{"formula": "NaCl-type cadmium(II) selenide", "xc": "r²SCAN+D3(BJ)", "computed bandgap energy [eV]": 0.00, "experiment": "CdSe (hexagonal, P63mc): band gap 1.74 eV"}
{"formula": "PtSnZrSe3Te3", "sg": "Cm", "case": "(100) in-plane biaxial strain of +2.4%", "xc": "rVV10", "computed bandgap energy [eV]": 0.00}
{"formula": "W3Sr2O8", "sg": "C2/m", "case": "(010) in-plane biaxial strain of -2.4%", "xc": "HSE06", "remark": "doubtful", "computed bandgap energy [eV]": 0.22}
{"formula": "MoWMg2", "sg": "P4mm", "xc": "SCAN", "computed bandgap energy [eV]": 0.00}
{"formula": "KRb2As", "sg": "P6_3/mmc", "case": "under biaxial strain of +1% in the (0001) plane, other dimensions fixed", "xc": "WC", "computed bandgap energy [eV]": 0.00}
{"formula": "C6H14N2", "sg": "P2_1/c", "case": "(001) in-plane biaxial strain of +1.5%", "xc": "DD-PBE0", "computed bandgap energy [eV]": 7.87}
{"formula": "FeTa4P", "sg": "P4/mcc", "xc": "HSE06", "computed bandgap energy [eV]": 0.00}
{"formula": "Sc2S", "sg": "P6_3mc", "case": "P = 1 GPa", "xc": "LAK", "computed bandgap energy [eV]": 0.00}